First-principles data

Crystal & Symmetry & Method & Theoretical absorption edge offset above E$_{g}$ [eV] & Direct absorption edge (α = 10 μm⁻¹) [eV] & α at 589 nm (direct transitions only) [per μm] & Theoretical maximum power conversion efficiency of a 0.5 μm thick solar cell from direct absorption [%] \\
\hline
LiMnPaS$_{4}$ & Imma, No. 74 & r2SCAN shifted to the HSE06 gap & 0.24 & 2.55 & 0.058 & 16.1 \\
IrPSe & Pbca, No. 61 & r2SCAN shifted to the HSE06 gap & 0.26 & 2.82 & 0.00 & 10.2 \\